r²SCAN+rVV10 predicts that aluminum-doped Hf0.5Zr0.5O2 in the polar Pca2_1 phase, Al on 6.25% of cation sites with compensating V_O on 1.56% of O sites (clamped to the polar phase's (001) plane at +3% biaxial strain, in its own lowest orientation, one quasi-random Hf15Zr15Al2O63 cell) has an effective coordination number (ECN) of Al of 5.0, a mean bond length at Al sites of 1.908 Å, an effective coordination number (ECN) of Hf of 6.2, a mean bond length at Hf sites of 2.122 Å, an effective coordination number (ECN) of Zr of 6.2 and a mean bond length at Zr sites of 2.140 Å.
r²SCAN+rVV10 predicts that B-doped wurtzite AlN with B on 16.7% of cation sites ((0001) film at -3% biaxial strain, one quasi-random Al40B8N48 cell) has an effective coordination number (ECN) of Al of 4.0, a mean bond length at Al sites of 1.850 Å, an effective coordination number (ECN) of B of 3.8, a mean bond length at B sites of 1.608 Å, an effective coordination number (ECN) of N of 3.6 and a mean bond length at N sites of 1.781 Å.
r²SCAN+rVV10 predicts that wurtzite AlN with Mg on 8.33% of the cation sites and Si on 8.33% of the cation sites ((0001) film at -2% biaxial strain, one quasi-random Al40Mg4Si4N48 cell) has an effective coordination number (ECN) of Al of 3.9, a mean bond length at Al sites of 1.867 Å, an effective coordination number (ECN) of Mg of 4.0, a mean bond length at Mg sites of 2.000 Å, an effective coordination number (ECN) of Si of 4.0 and a mean bond length at Si sites of 1.765 Å.
r²SCAN+rVV10 gives wurtzite AlN with Ga on 16.7% of the cation sites and Gd on 16.7% of the cation sites (stress-free, one quasi-random Al32Ga8Gd8N48 cell) an effective coordination number (ECN) of Al of 4.0, a mean bond length at Al sites of 1.909 Å, an effective coordination number (ECN) of Ga of 4.0, a mean bond length at Ga sites of 1.965 Å, an effective coordination number (ECN) of Gd of 4.0 and a mean bond length at Gd sites of 2.236 Å.
r²SCAN+rVV10 predicts that zinc blende AlN with Sr on 16.7% of the cation sites and Sn on 16.7% of the cation sites (stress-free, one quasi-random Al32Sr8Sn8N48 cell) has an effective coordination number (ECN) of Al of 3.9, a mean bond length at Al sites of 1.912 Å, an effective coordination number (ECN) of Sn of 4.0, a mean bond length at Sn sites of 2.078 Å, an effective coordination number (ECN) of Sr of 4.0 and a mean bond length at Sr sites of 2.400 Å.
r²SCAN+rVV10 gives sphalerite-type AlN with Ca and Ta occupying 25% and 12.5% of the cation sublattice, respectively (stress-free, one quasi-random Al30Ca12Ta6N48 cell) an effective coordination number (ECN) of Al of 3.8, a mean bond length at Al sites of 1.905 Å, an effective coordination number (ECN) of Ta of 3.9, a mean bond length at Ta sites of 1.955 Å, an effective coordination number (ECN) of Ca of 3.9 and a mean bond length at Ca sites of 2.305 Å.
r²SCAN+rVV10 predicts that wurtzite AlN with B on 4.17% of the cation sites and Y on 4.17% of the cation sites (stress-free, one quasi-random Al44B2Y2N48 cell) has an effective coordination number (ECN) of Al of 4.0, a mean bond length at Al sites of 1.891 Å, an effective coordination number (ECN) of B of 3.9, a mean bond length at B sites of 1.668 Å, an effective coordination number (ECN) of Y of 4.0 and a mean bond length at Y sites of 2.170 Å.
r²SCAN+rVV10 predicts that wurtzite Al0.67Sc0.33N in which Be replaces 6.25% of the cations and 2.08% of the N sites are left vacant for charge compensation (stress-free, one quasi-random Al29Sc16Be3N47 cell) has an effective coordination number (ECN) of Al of 3.9, a mean bond length at Al sites of 1.901 Å, an effective coordination number (ECN) of Sc of 3.9, a mean bond length at Sc sites of 2.073 Å, an effective coordination number (ECN) of Be of 3.0 and a mean bond length at Be sites of 1.727 Å.
r²SCAN+rVV10 gives Lu-doped layered hexagonal AlN (25% of cation sites, layers held flat) (stress-free, one quasi-random Al36Lu12N48 cell) an effective coordination number (ECN) of Al of 4.3, a mean bond length at Al sites of 1.967 Å, an effective coordination number (ECN) of Lu of 4.8, a mean bond length at Lu sites of 2.183 Å, an effective coordination number (ECN) of N of 4.2 and a mean bond length at N sites of 2.005 Å.
r²SCAN+rVV10 gives Sc-doped layered hexagonal AlN (33.3% of cation sites, layers held flat) (clamped to the wurtzite phase's (0001) plane at +2% biaxial strain, one quasi-random Al32Sc16N48 cell) an effective coordination number (ECN) of Al of 4.0, a mean bond length at Al sites of 1.914 Å, an effective coordination number (ECN) of Sc of 4.6, a mean bond length at Sc sites of 2.073 Å, an effective coordination number (ECN) of N of 4.1 and a mean bond length at N sites of 1.959 Å.
r²SCAN+rVV10 gives wurtzite AlN carrying Zn on the cation sublattice at 4.17% site occupancy and O on the anion sublattice at 4.17% site occupancy (stress-free, one quasi-random Al46Zn2N46O2 cell) an effective coordination number (ECN) of Al of 4.0, a mean bond length at Al sites of 1.886 Å, an effective coordination number (ECN) of Zn of 3.7, a mean bond length at Zn sites of 1.994 Å, an effective coordination number (ECN) of N of 4.0 and a mean bond length at N sites of 1.889 Å.
r²SCAN+rVV10 gives wurtzite AlN with Mg on 6.25% of the cation sites and W on 2.08% of the cation sites (stress-free, one quasi-random Al44Mg3WN48 cell) an effective coordination number (ECN) of Al of 3.9, a mean bond length at Al sites of 1.890 Å, an effective coordination number (ECN) of Mg of 3.9, a mean bond length at Mg sites of 2.030 Å, an effective coordination number (ECN) of W of 4.0 and a mean bond length at W sites of 1.872 Å.